DD-r2SCAN predicts that As at the O position in monoclinic gallia (3-coordinate O site, mean O–Ga bond length 1.87 Å, spin-only moments 1 μB (charge +2) and 0 μB (charge +1), charge +2 in a higher-lying local minimum) (remark: one charge is never the lowest (negative U); the host also self-traps holes; such barriers missed their lab check, and real ones can be far lower) has an E_b (Marcus), hole capture, q = +1 of 0.09 eV. DD-r2SCAN predicts that Pd on Si's site in α-quartz SiO2 (P3221) (net spin 1 μB at charge -1 and 0 μB at charge -2, in a metastable form at charge -1) (remark: other motions may carry the capture; a lower state was found; such barriers missed their lab check, and real ones can be far lower) has a ΔE_b for e⁻ capture (Marcus), initial charge state -1 of 1.46 eV. DFT (r2SCAN) predicts that a Sb–H defect pair (Sb_Si–H_i) in zinc-blende Si0.5Ge0.5 (alloy with ordered site occupancy, spin-only moment 0 μ_B at charge state +2, 1 μ_B at charge state +1, higher-energy metastable configuration at charge state +1) (remark: one charge is never the lowest (negative U); the pair isn't bound at some charges; such barriers missed their lab check, and real ones can be far lower) has a ΔE_b for e⁻ capture (Marcus), initial charge state +2 of 0.74 eV, a classical thermal barrier for hole capture from the 1D configuration-coordinate model, starting charge state +1 of 0.23 eV and an E_b (Marcus), hole capture, q = +1 of 0.25 eV. DD-r2SCAN gives a N-vacancy complex (N_Si–Va_Si) in elemental silicon (total magnetic moment 1 μB for q = 0 and 0 μB for q = -1) (remark: the spin is unsure; a lower electronic state was found; other motions may carry the capture; the carrier moves to other atoms on the way, and a lower barrier may exist; such barriers missed their lab check, and real ones can be far lower) an E_b (Marcus), hole capture, q = -1 of 0.26 eV. hybrid DFT (HSE06) predicts that Pt on Si's site in 4H-SiC (P63mc) (on the hexagonal site of Si, net spin 1 μB at charge +1 and 2 μB at charge 0) (remark: the spin is unsure; such barriers missed their lab check, and real ones can be far lower) has an E_b (Marcus), hole capture, q = 0 of 0.60 eV. hybrid DFT (HSE06) predicts that Zr at the Al position in aluminium nitride (total magnetic moment 0 μB for q = +1 and 1 μB for q = 0) (remark: the carrier changes its orbital on the way; such barriers missed their lab check, and real ones can be far lower) has a ΔE_b for e⁻ capture (Marcus), initial charge state +1 of 0.02 eV. hybrid DFT (HSE06) predicts that an O substitutional in germanium (total magnetic moment 0 μB for q = 0 and 1 μB for q = -1) (remark: it has rearranged away from the named sites; such barriers missed their lab check, and real ones can be far lower) has a ΔE_b for e⁻ capture (Marcus), initial charge state 0 of 0.28 eV and an E_b (Marcus), hole capture, q = -1 of 0.11 eV. HISS predicts that a vacant O site in hexagonal lanthanum(III) oxide (4-coordinate O site, mean O–La bond length 2.39 Å, spin-only moments 0 μB (charge +2) and 1 μB (charge +1), charge +1 in a higher-lying local minimum) (remark: such barriers missed their lab check, and real ones can be far lower) has a ΔE_b for e⁻ capture (Marcus), initial charge state +2 of 0.04 eV. DD-r2SCAN predicts that a N–H defect pair (N_O–H_i) in baddeleyite-type hafnium dioxide (O site, CN = 3 (Hf), d_avg = 2.08 Å, M = 0 μB (q = +2), 1 μB (q = +1)) (remark: a lower electronic state was found; one charge is never the lowest (negative U); the carrier changes its orbital on the way; one vibration describes it poorly; such barriers missed their lab check, and real ones can be far lower) has a ΔE_b for e⁻ capture (Marcus), initial charge state +2 of 0.06 eV. HISS gives Rh on Al's site in α-Al2O3 (R-3c) (net spin 0 μB at charge 0 and 1 μB at charge -1) (remark: the carrier changes its orbital on the way; such barriers missed their lab check, and real ones can be far lower) a ΔE_b for e⁻ capture (Marcus), initial charge state 0 of 0.56 eV. hybrid DFT (HSE06) gives a vacant Zr site in monoclinic zirconium oxide (net spin moment: 0 μB for charge -2, 1 μB for charge -3, metastable defect configuration for charge -2) (remark: one charge is never the lowest (negative U); one vibration describes it poorly; the host also self-traps holes; from an extrapolated curve; such barriers missed their lab check, and real ones can be far lower) an E_b (Marcus), hole capture, q = -3 of 0.17 eV. DD-r2SCAN gives K on Ga's site in wurtzite GaN (P63mc) (net spin 1 μB at charge +1 and 2 μB at charge 0) (remark: the spin is unsure; may be a broken-symmetry spin state; such barriers missed their lab check, and real ones can be far lower) an E_b (Marcus), hole capture, q = 0 of 0.06 eV. DD-r2SCAN gives a P–H defect pair (P_Si–H_i) in beta-trisilicon tetranitride (net spin moment: 0 μB for charge +2, 1 μB for charge +1, metastable defect configuration for charge +1) (remark: one charge is never the lowest (negative U); the pair isn't bound at some charges; such barriers missed their lab check, and real ones can be far lower) a ΔE_b for e⁻ capture (Marcus), initial charge state +2 of 0.06 eV, a classical thermal barrier for hole capture from the 1D configuration-coordinate model, starting charge state +1 of 1.11 eV and an E_b (Marcus), hole capture, q = +1 of 1.52 eV. DD-r2SCAN predicts that an oxygen divacancy (Va_O–Va_O) in bixbyite indium sesquioxide (net spin moment: 1 μB for charge +3, 0 μB for charge +2, metastable defect configuration for charge +3) (remark: one charge is never the lowest (negative U); the pair isn't bound at some charges; such barriers missed their lab check, and real ones can be far lower) has a ΔE_b for e⁻ capture (Marcus), initial charge state +3 of 0.35 eV. HISS gives a vacant Zn site in indium gallium zinc oxide (P2/m) (cation-ordered cell, M = 0 μB at charge 0, M = 1 μB at charge -1, metastable structure in charge state 0) (remark: one charge is never the lowest (negative U); may be a broken-symmetry spin state; the carrier changes its orbital on the way; other motions may carry the capture; such barriers missed their lab check, and real ones can be far lower) a ΔE_b for e⁻ capture (Marcus), initial charge state 0 of 0.46 eV. hybrid DFT (HSE06) predicts that O on P's site in zinc-blende GaP (F-43m) (net spin 0 μB at charge +1 and 1 μB at charge 0) (remark: other motions may carry the capture; this level is far from its measurements; such barriers missed their lab check, and real ones can be far lower) has a ΔE_b for e⁻ capture (Marcus), initial charge state +1 of 0.17 eV. hybrid DFT (HSE06) gives a vacant Zr site in ordered Hf0.5Zr0.5O2 (Pc) (total magnetic moment 0 μB for q = 0 and 1 μB for q = -1) (remark: the same atoms are lower as another defect; a lower electronic state was found; one vibration describes it poorly; the host also self-traps holes; from an extrapolated curve; such barriers missed their lab check, and real ones can be far lower) an E_b (Marcus), hole capture, q = -1 of 0.26 eV. DFT (r2SCAN) gives Ru at the Ga position in gallium(III) arsenide (total magnetic moment 0 μB for q = +1 and 1 μB for q = 0) (remark: such barriers missed their lab check, and real ones can be far lower) a ΔE_b for e⁻ capture (Marcus), initial charge state +1 of 0.19 eV, a classical thermal barrier for hole capture from the 1D configuration-coordinate model, starting charge state 0 of 0.30 eV and an E_b (Marcus), hole capture, q = 0 of 0.23 eV.